DFT results

Calculations on ZnAlAsSe (space group R3m, #160) with derived from AMSET without the carriers' screening of phonons (r2SCAN's bands fitted to HSE06's, with spin-orbit coupling), and from the phonons' Boltzmann equation (r2SCAN) yield a figure of merit zT at 600 K and optimal electron doping, with κ_l scaled from its 300 K value of 0.0428.

Calculations on SrGeSe2 (space group Pmc21) with derived from AMSET without the carriers' screening of phonons (r2SCAN's bands fitted to HSE06's, with spin-orbit coupling), and from the phonons' Boltzmann equation (r2SCAN+rVV10) yield a figure of merit zT at 600 K and optimal electron doping, with κ_l scaled from its 300 K value of 0.214.

Calculations on LiGaSi (space group F-43m) with derived from AMSET without the carriers' screening of phonons (r2SCAN's bands fitted to HSE06's, with spin-orbit coupling), and from the phonons' Boltzmann equation (r2SCAN) yield a figure of merit zT at 600 K and optimal electron doping, with κ_l scaled from its 300 K value of 0.513.

With derived from AMSET without the carriers' screening of phonons (r2SCAN's bands fitted to HSE06's, with spin-orbit coupling), and from the phonons' Boltzmann equation (r2SCAN), we obtain for Ag2GaAlSe4 (space group I-4) a figure of merit zT at 600 K and optimal electron doping, with κ_l scaled from its 300 K value of 0.552.

Calculations on γ-In₂Se₃ with derived from AMSET without the carriers' screening of phonons (r2SCAN's bands fitted to HSE06's, with spin-orbit coupling), and from the phonons' Boltzmann equation (r2SCAN+rVV10) yield a figure of merit zT at 600 K and optimal electron doping, with κ_l scaled from its 300 K value of 0.259.

With derived from AMSET without the carriers' screening of phonons (r2SCAN's bands fitted to HSE06's, with spin-orbit coupling), and from the phonons' Boltzmann equation (r2SCAN+rVV10), we obtain for Sc₂GeTe₄ (space group C2/m, #12) a figure of merit zT at 600 K and optimal electron doping, with κ_l scaled from its 300 K value of 1.109.

With derived from AMSET without the carriers' screening of phonons (r2SCAN's bands fitted to HSE06's, with spin-orbit coupling), and from the phonons' Boltzmann equation (r2SCAN+rVV10), we obtain for Mg₂HgS₃ (space group Cmc2₁, #36) (temperature: 300) a figure of merit zT at 600 K and optimal electron doping, with κ_l scaled from its 300 K value of 0.125.

With derived from AMSET without the carriers' screening of phonons (r2SCAN's bands fitted to HSE06's, with spin-orbit coupling), and from the phonons' Boltzmann equation (r2SCAN+rVV10), we obtain for CuBeGaSe₃ (space group I4̄2d, #122) (temperature: 300) a figure of merit zT at 600 K and optimal electron doping, with κ_l scaled from its 300 K value of 0.067.

Calculations on SrGa2S4 (space group Cccm) with derived from AMSET without the carriers' screening of phonons (r2SCAN's bands fitted to HSE06's, with spin-orbit coupling), and from the phonons' Boltzmann equation (r2SCAN) yield a figure of merit zT at 600 K and optimal electron doping, with κ_l scaled from its 300 K value of 0.13.

Calculations on CuAlTe₂ (space group I4̄2d, #122) with derived from AMSET without the carriers' screening of phonons (r2SCAN's bands fitted to HSE06's, with spin-orbit coupling), and from the phonons' Boltzmann equation (r2SCAN+rVV10) yield a figure of merit zT at 600 K and optimal electron doping, with κ_l scaled from its 300 K value of 0.514.

Calculations on zinc-blende InP (space group F-43m) with derived from AMSET without the carriers' screening of phonons (r2SCAN's bands fitted to HSE06's, with spin-orbit coupling), and from the phonons' Boltzmann equation (r2SCAN+rVV10) yield a figure of merit zT at 600 K and optimal electron doping, with κ_l scaled from its 300 K value of 0.0183.

With derived from AMSET without the carriers' screening of phonons (r2SCAN's bands fitted to HSE06's, with spin-orbit coupling), and from the phonons' Boltzmann equation (r2SCAN), we obtain for Cu2ZnSiTeSe3 (space group Cm) a figure of merit zT at 600 K and optimal electron doping, with κ_l scaled from its 300 K value of 0.223.